Calculated properties

r2SCAN+rVV10 with PBEsol's Born charges and ε∞ run on rutile-based superlattice of TiO2 and ZrO2 layered parallel to the (100) plane, (7/1) cation-plane superlattice, fully relaxed to zero stress, SG P2, undistorted rutile setting, single-domain, 0 K, constant strain (remark: this method missed its lab check; the rutile cell can't hold a distortion that may lower it; functionals disagree on whether it's polar; the cell is polar, so this may be a frozen ferroelectric's response; undoped rutile TiO2 comes out much too soft) finished: cross-plane relative permittivity εr between applied fields of ±1 MV/cm = 157, polarization change ΔP⊥ under 1 MV/cm applied normal to the layers = 13.81 μC cm⁻², energy stored per unit volume at 1 MV/cm along the layer normal = 6.67 J/cm³
r2SCAN+rVV10 with PBEsol's Born charges and ε∞ run on perovskite GdScO3, (110) film at 0% biaxial strain, space group P-1, pseudocubic axes a ≤ b, single domain at 0 K and fixed strain (remark: not checked against measurements) finished: through-thickness large-signal dielectric constant κ for a ±1 MV/cm field swing = 26.9, induced OOP polarization at a bias field of 1 MV/cm = 2.30 μC cm⁻², out-of-plane energy storage density at 1 MV/cm = 1.15 J/cm³
PBEsol run on (001) rs-MgO/rs-ZnO SL, 2/2 stacking of cation planes, stress-free, space group P4/nmm, pseudocubic axes a ≤ b, single domain, 0 K, fixed strain (remark: not checked against measurements; r2SCAN+rVV10 misses the rise in permittivity seen in real (Be,Mg)O films) finished: cross-plane relative permittivity εr between applied fields of ±1 MV/cm = 15.1, polarization change ΔP⊥ under 1 MV/cm applied normal to the layers = 1.25 μC cm⁻², energy stored per unit volume at 1 MV/cm along the layer normal = 0.62 J/cm³
PBEsol run on TiO2 in the rutile structure with Ti partially replaced by Y and Sb (1 and 1, respectively, in 16 formula units), minimum-energy arrangement among those tried, cell and ions relaxed to zero stress, Cm, a ≤ b along the undistorted rutile axes, single-domain state, fixed cell, 0 K (remark: the same calculation in r2SCAN+rVV10 missed its lab check; the rutile cell can't hold a distortion that may lower it; functionals disagree on how polar it is; the cell is polar, so this may be a frozen ferroelectric's response; undoped rutile TiO2 comes out much too soft) finished: b-axis large-signal dielectric constant κ for a ±1 MV/cm field swing = 232, induced dipole moment per unit volume along b at 1 MV/cm (dielectrically stiffer sense) = 19.27 μC cm⁻², stored energy density U under an electric field of 1 MV/cm in the less polarizable sense along b = 8.69 J/cm³, field-induced polarization at 1 MV/cm along b in the softer sense = 21.72 μC cm⁻², stored energy density at 1 MV/cm along the b axis for the softer field polarity = 9.07 J/cm³
PBEsol run on 16-formula-unit anatase TiO2 cell containing 1 substitutional B_Ti and 1 interstitial H_i, lowest-energy config. found, stress = 0, SG P1, ideal anatase axes, a ≤ b, single domain, const. strain, T = 0 K (remark: the same calculation in r2SCAN+rVV10 missed its lab check) finished: differential permittivity along a averaged over fields from −1 to +1 MV/cm = 57.7, polarization change ΔP along a under 1 MV/cm applied in the dielectrically stiffer sense = 4.95 μC cm⁻², a-axis stored energy density U at 1 MV/cm for the stiffer polarity = 2.45 J/cm³, field-induced polarization along a at 1 MV/cm (softer sense) = 5.09 μC cm⁻², Wst (1 MV/cm, E ∥ a, softer sense) = 2.53 J/cm³
LDA run on perovskite-type CaTiO3 in which lead replaces 6 of the calcium atoms in 8 formula units, one quasi-random cell, stress-free, space group Pmm2, pseudocubic axes a ≤ b ≤ c, single domain at 0 K and fixed strain (remark: the same calculation in r2SCAN+rVV10 missed its lab check; functionals give different forms of the perovskite cell; the cell is polar, so this may be a frozen ferroelectric's response; one mode may be slightly unstable; r2SCAN+rVV10 overestimates undoped CaTiO3's permittivity) finished: differential permittivity along a averaged over fields from −1 to +1 MV/cm = 92.6, induced polarization P_ind (1 MV/cm, E ∥ a) = 8.11 μC cm⁻², stored energy density ∫E dP from 0 to 1 MV/cm along a = 4.01 J/cm³
PBEsol run on 8-formula-unit perovskite BaTiO3 cell containing 1 Mg and 2 Nb in place of Ti atoms, clamped single-domain crystal at 0 K, lowest-energy atomic arrangement found, optimized at zero stress, space group Cm, referred to pseudocubic axes a ≤ b ≤ c (remark: the same calculation in r2SCAN+rVV10 missed its lab check; the cell is polar, so this may be a frozen ferroelectric's response) finished: differential permittivity along a averaged over fields from −1 to +1 MV/cm = 99.3, polarization change ΔP along a under 1 MV/cm applied in the dielectrically stiffer sense = 6.50 μC cm⁻², a-axis stored energy density U at 1 MV/cm for the stiffer polarity = 2.86 J/cm³, field-induced polarization along a at 1 MV/cm (softer sense) = 10.90 μC cm⁻², Wst (1 MV/cm, E ∥ a, softer sense) = 4.97 J/cm³
PBEsol run on perovskite BaTiO3 supercell of 8 formula units with 1 Ti replaced by Sc and 1 H added interstitially, lowest-energy config. found, stress = 0, SG P1, pseudocubic a ≤ b ≤ c, single domain, 0 K, const. strain (remark: the same calculation in r2SCAN+rVV10 missed its lab check; seems to include a switch that may be irreversible; the cell is polar, so this may be a frozen ferroelectric's response) finished: differential permittivity along a averaged over fields from −1 to +1 MV/cm = 143, polarization change ΔP along a under 1 MV/cm applied in the dielectrically stiffer sense = 5.53 μC cm⁻², a-axis stored energy density U at 1 MV/cm for the stiffer polarity = 2.71 J/cm³, field-induced polarization along a at 1 MV/cm (softer sense) = 19.64 μC cm⁻², Wst (1 MV/cm, E ∥ a, softer sense) = 8.08 J/cm³
LDA run on (001)-oriented SrTiO3/CaTiO3 perovskite superlattice, 3 and 1 cation planes in turn, stress-free, space group Pmc21, pseudocubic axes a ≤ b, single domain at 0 K and fixed strain (remark: the same calculation in r2SCAN+rVV10 missed its lab check; the cell is polar, so this may be a frozen ferroelectric's response; omits the quantum motion that keeps real SrTiO3 non-polar) finished: cross-plane relative permittivity εr between applied fields of ±1 MV/cm = 165, polarization change ΔP⊥ under 1 MV/cm applied normal to the layers = 14.53 μC cm⁻², energy stored per unit volume at 1 MV/cm along the layer normal = 6.05 J/cm³
LDA run on (K,Nb)-substituted perovskite BaTiO3 with 1 K_Ba and 1 Nb_Ti in a 8-f.u. cell, one quasi-random cell, stress-free, space group Cm, pseudocubic axes a ≤ b ≤ c, single domain at 0 K and fixed strain (remark: the same calculation in r2SCAN+rVV10 missed its lab check; seems to include a switch that may be irreversible; the cell is polar, so this may be a frozen ferroelectric's response) finished: effective dielectric constant along the c axis over a ±1 MV/cm field range = 246, electric polarisation induced by a 1 MV/cm field in the less polarisable sense of the c axis = 5.53 μC cm⁻², stored energy density U for a 1 MV/cm field in the less polarizable sense of the c axis = 2.57 J/cm³, induced polarization at 1 MV/cm in the softer direction along the c axis = 37.92 μC cm⁻², c-axis energy storage density (ESD) at 1 MV/cm for the softer polarity = 3.23 J/cm³
PBEsol run on anatase polymorph of TiO2 with 1 Sc and 1 P incorporated substitutionally at Ti sites for every 16 formula units, lowest-energy config. found, stress = 0, SG P1, ideal anatase axes, a ≤ b, single domain, const. strain, T = 0 K (remark: the same calculation in r2SCAN+rVV10 missed its lab check; the cell is polar, so this may be a frozen ferroelectric's response) finished: b-axis large-signal dielectric constant κ for a ±1 MV/cm field swing = 68.3, induced dipole moment per unit volume along b at 1 MV/cm (dielectrically stiffer sense) = 5.91 μC cm⁻², stored energy density U under an electric field of 1 MV/cm in the less polarizable sense along b = 2.69 J/cm³, field-induced polarization at 1 MV/cm along b in the softer sense = 6.00 μC cm⁻², stored energy density at 1 MV/cm along the b axis for the softer field polarity = 2.75 J/cm³
PBEsol run on anatase polymorph of TiO2 with 3 V and 1 Li incorporated substitutionally at Ti sites for every 16 formula units, lowest-energy config. found, stress = 0, SG P1, ideal anatase axes, a ≤ b, single domain, const. strain, T = 0 K (remark: the same calculation in r2SCAN+rVV10 missed its lab check; the cell is polar, so this may be a frozen ferroelectric's response) finished: b-axis large-signal dielectric constant κ for a ±1 MV/cm field swing = 67.1, induced dipole moment per unit volume along b at 1 MV/cm (dielectrically stiffer sense) = 5.78 μC cm⁻², stored energy density U under an electric field of 1 MV/cm in the less polarizable sense along b = 2.71 J/cm³, field-induced polarization at 1 MV/cm along b in the softer sense = 5.94 μC cm⁻², stored energy density at 1 MV/cm along the b axis for the softer field polarity = 2.71 J/cm³
PBEsol run on (111)-oriented CaTiO3/CaHfO3 perovskite superlattice, 2 and 2 cation planes in turn, stress-free, space group Pc, pseudocubic axes a ≤ b ≤ c, single domain at 0 K and fixed strain (remark: the same calculation in r2SCAN+rVV10 missed its lab check; r2SCAN+rVV10 overestimates undoped CaTiO3's permittivity) finished: cross-plane relative permittivity εr between applied fields of ±1 MV/cm = 60.1, induced P at 1 MV/cm across the layers, stiffer sense = 5.23 μC cm⁻², Wst at 1 MV/cm out of plane, in the stiffer sense = 2.60 J/cm³, field-induced polarisation at E = 1 MV/cm out of plane, softer polarity = 5.24 μC cm⁻², stored energy density at 1 MV/cm applied perpendicular to the layers, softer field sense = 2.60 J/cm³
LDA run on Y-substituted BaZrO3 perovskite (2 Y replacing Zr, 1 O vacancy, 8-f.u. cell), lowest-energy configuration found, zero stress, Pmm2, pseudocubic axes a ≤ b ≤ c, single domain at 0 K, clamped strain (remark: not checked against measurements; the cell is polar, so this may be a frozen ferroelectric's response) finished: differential permittivity along a averaged over fields from −1 to +1 MV/cm = 43.3, induced polarization P_ind (1 MV/cm, E ∥ a) = 3.75 μC cm⁻², stored energy density ∫E dP from 0 to 1 MV/cm along a = 1.87 J/cm³
r2SCAN+rVV10 with PBEsol's Born charges and ε∞ run on Zn-substituted BaZrO3 perovskite (1 Zn replacing Zr, 1 O vacancy, 8-f.u. cell), clamped single-domain crystal at 0 K, lowest-energy atomic arrangement found, optimized at zero stress, space group Cm, referred to pseudocubic axes a ≤ b ≤ c (remark: not checked against measurements; the cell is polar, so this may be a frozen ferroelectric's response; its symmetry isn't settled) finished: effective dielectric constant along the c axis over a ±1 MV/cm field range = 41.7, electric polarisation induced by a 1 MV/cm field in the less polarisable sense of the c axis = 3.58 μC cm⁻², stored energy density U for a 1 MV/cm field in the less polarizable sense of the c axis = 1.77 J/cm³, induced polarization at 1 MV/cm in the softer direction along the c axis = 3.63 μC cm⁻², c-axis energy storage density (ESD) at 1 MV/cm for the softer polarity = 1.82 J/cm³
PBEsol run on 8-formula-unit perovskite SrHfO3 cell containing 1 Mg and 1 W in place of Hf atoms, lowest-energy arrangement found, stress-free, space group P-1, pseudocubic axes with a ≤ b ≤ c, single domain at 0 K, clamped strain (remark: not checked against measurements) finished: differential permittivity along a averaged over fields from −1 to +1 MV/cm = 41.4, induced polarization P_ind (1 MV/cm, E ∥ a) = 3.58 μC cm⁻², stored energy density ∫E dP from 0 to 1 MV/cm along a = 1.76 J/cm³
PBEsol run on Sr4Ti3O10:Pb (Ruddlesden-Popper structure, 2 Pb in place of Sr per 2 f.u.), lowest-energy arrangement among those sampled, no residual stress, space group P1, a ≤ b on the ideal RP lattice, single domain, 0 K, constant-strain conditions (remark: the same calculation in r2SCAN+rVV10 missed its lab check; functionals disagree on whether it's polar; the cell is polar, so this may be a frozen ferroelectric's response) finished: differential permittivity along a averaged over fields from −1 to +1 MV/cm = 171, polarization change ΔP along a under 1 MV/cm applied in the dielectrically stiffer sense = 14.93 μC cm⁻², a-axis stored energy density U at 1 MV/cm for the stiffer polarity = 5.59 J/cm³, field-induced polarization along a at 1 MV/cm (softer sense) = 15.15 μC cm⁻², Wst (1 MV/cm, E ∥ a, softer sense) = 5.59 J/cm³